Simulation summary

Q: What does GGA-PBEsol give for the (001) face of Sc2GaN3 (scandium gallium nitride) in #139 (film thickness 19.7 Å)?
A: The electron affinity is 3.3 eV.

Task: estimate the DFT-LDA result for a (10-10)-oriented film of ordered W0.5Mo0.5Ge (t ≈ 8 Å, outermost Ge atoms replaced with P).
Answer: workfunction 4.9 eV